Calculations on chromium monoxide in Cccm with r²SCAN+U yield an avg. Bader charge (Cr) of 1.35 e and an avg. Bader charge (O) of -1.35 e.

With r2SCAN meta-GGA, we obtain for Al8 Ge3 Sr14 in R-3 an avg. Bader charge (Sr) of 1.26 e, an avg. Bader charge (Al) of -1.28 e and an avg. Bader charge (Ge) of -2.47 e.

Calculations on Pd1 Zn3 Zr4 in P4/mmm with r2SCAN meta-GGA yield an avg. Bader charge (Zr) of 1.20 e, an avg. Bader charge (Pd) of -1.53 e and an avg. Bader charge (Zn) of -1.09 e.

With r²SCAN+rVV10, we obtain for Ge1 Hf1 Se6 in C2/m an avg. Bader charge (Hf) of 1.94 e, an avg. Bader charge (Ge) of 0.59 e and an avg. Bader charge (Se) of -0.42 e.

With r2SCAN meta-GGA, we obtain for Hf1 Ni15 Si4 in P4/mmm an avg. Bader charge (Hf) of 1.57 e, an avg. Bader charge (Ni) of -0.22 e and an avg. Bader charge (Si) of 0.43 e.

With r2SCAN meta-GGA, we obtain for Mg16CoAl12 in Cm an avg. Bader charge (Mg) of 1.41 e, an avg. Bader charge (Co) of -2.95 e and an avg. Bader charge (Al) of -1.63 e.

Calculations on Ga1 Hf1 Ru2 in P4/mmm with r2SCAN meta-GGA yield an avg. Bader charge (Ru) of -0.99 e, an avg. Bader charge (Hf) of 1.61 e and an avg. Bader charge (Ga) of 0.37 e.

Calculations on Ba3 Ca1 O9 Ti1 W1 in P63mc with r2SCAN meta-GGA yield an avg. Bader charge (Ba) of 1.62 e, an avg. Bader charge (Ca) of 1.58 e, an avg. Bader charge (Ti) of 2.24 e, an avg. Bader charge (W) of 3.09 e and an avg. Bader charge (O) of -1.31 e.

With r²SCAN+rVV10, we obtain for C6H9NO6 in Cc an avg. Bader charge (C) of 1.00 e, an avg. Bader charge (H) of 0.29 e, an avg. Bader charge (O) of -1.25 e and an avg. Bader charge (N) of -1.07 e.

Calculations on Gd1 H1 O5 S1 in P21/c with r2SCAN meta-GGA yield an avg. Bader charge (Gd) of 2.31 e, an avg. Bader charge (H) of 0.60 e, an avg. Bader charge (S) of 4.12 e and an avg. Bader charge (O) of -1.41 e.

Calculations on Ba3 Cu1 O6 Pt1 in C2/c with r²SCAN+U yield an avg. Bader charge (Ba) of 1.55 e, an avg. Bader charge (Cu) of 1.06 e, an avg. Bader charge (Pt) of 1.47 e and an avg. Bader charge (O) of -1.20 e.

With r²SCAN+rVV10, we obtain for C22H18CoN2O10 in P-1 an avg. Bader charge (N) of -1.33 e, an avg. Bader charge (H) of 0.28 e, an avg. Bader charge (Co) of 1.45 e, an avg. Bader charge (C) of 0.40 e and an avg. Bader charge (O) of -1.26 e.

Calculations on Ca2 Mn1 O6 Sb1 in P-1 with r²SCAN+U yield an avg. Bader charge (Ca) of 1.61 e, an avg. Bader charge (Mn) of 1.86 e, an avg. Bader charge (Sb) of 3.04 e and an avg. Bader charge (O) of -1.35 e.

Calculations on Au3 Pd4 Y2 in C2/m with r2SCAN meta-GGA yield an avg. Bader charge (Y) of 1.81 e, an avg. Bader charge (Pd) of -0.46 e and an avg. Bader charge (Au) of -0.59 e.

With r2SCAN meta-GGA, we obtain for Fe2 Ge1 in P-3m1 an avg. Bader charge (Fe) of 0.17 e and an avg. Bader charge (Ge) of -0.34 e.

With r²SCAN+rVV10, we obtain for C10H8N2O2 in C2/c an avg. Bader charge (C) of 0.16 e, an avg. Bader charge (H) of 0.12 e, an avg. Bader charge (O) of -0.62 e and an avg. Bader charge (N) of -0.65 e.